Computed values

## tetragonal CmVO4 (#141)
r2SCAN shifted to the HSE06 gap results
n(E ⊥ c) at 589 nm: 2.08
nc(589 nm): 2.23

## monoclinic Mg1 O8 V4 (#6)
r2SCAN+U shifted to the HSE06 gap results
refractive index nb at 589 nm: 3.19
589 nm refractive index along an indicatrix axis inclined at 38° to a: 3.33
principal refractive index at 589 nm (axis inclined 39° to c): 3.93

## Na4GaCl5 (C2/m)
r2SCAN shifted to the HSE06 gap results
refractive index nb at 589 nm: 1.76
n(589 nm) for E ⊥ bc: 1.77
nc(589 nm): 1.78

## tetragonal Al1 Fe1 O4 Sr1 (#82)
r2SCAN+U shifted to the HSE06 gap results
n(E ⊥ c) at 589 nm: 1.80
nc(589 nm): 1.73

## orthorhombic As2 Ca2 Mn1 (#36)
r2SCAN shifted to the HSE06 gap results
RI at 589 nm (along a): 3.53
refractive index nb at 589 nm: 3.67
nc(589 nm): 3.57

## Ca2PbGeCl8 (P2/m)
r2SCAN+rVV10 shifted to the HSE06 gap results
589 nm refractive index along an indicatrix axis inclined at 44° to a: 1.93
principal refractive index at 589 nm (axis inclined 44° to c): 1.96
refractive index nb at 589 nm: 1.98

## rhombohedral Be1 Bi2 Cs4 (#166)
r2SCAN shifted to the HSE06 gap + SOC results
n(E ⊥ c) at 589 nm: 2.66
nc(589 nm): 3.47

## tetragonal Co1 Cu2 Ge1 Se4 (#121)
r2SCAN shifted to the HSE06 gap results
n(E ⊥ c) at 589 nm: 3.41
nc(589 nm): 4.26

## monoclinic platinous nitrate (#14)
r2SCAN+rVV10 shifted to the HSE06 gap results
refractive index nb at 589 nm: 1.96
589 nm refractive index along an indicatrix axis inclined at 4° to a: 2.05
589 nm index of refraction with vibration direction nearly normal to (001): 2.13

## BaSb2P (C2/m)
r2SCAN+rVV10 shifted to the HSE06 gap results
589 nm refractive index along an indicatrix axis inclined at 39° to a: 3.61
refractive index nb at 589 nm: 4.31
principal refractive index at 589 nm (axis inclined 15° to c): 4.38

## monoclinic ordered CuI0.5Br1.5 (#6)
r2SCAN+rVV10 shifted to the HSE06 gap results
real part of the refractive index at 589 nm with the electric field 6° off the b axis: 3.32
589 nm refractive index along an indicatrix axis inclined at 6° to a: 1.91
index of refraction at 589 nm for light polarized perpendicular to the ab-plane: 2.01

## gillardite (Cu3Ni(OH)6Cl2)
r2SCAN+U shifted to the HSE06 gap results
n(E ⊥ c) at 589 nm: 1.87
nc(589 nm): 1.78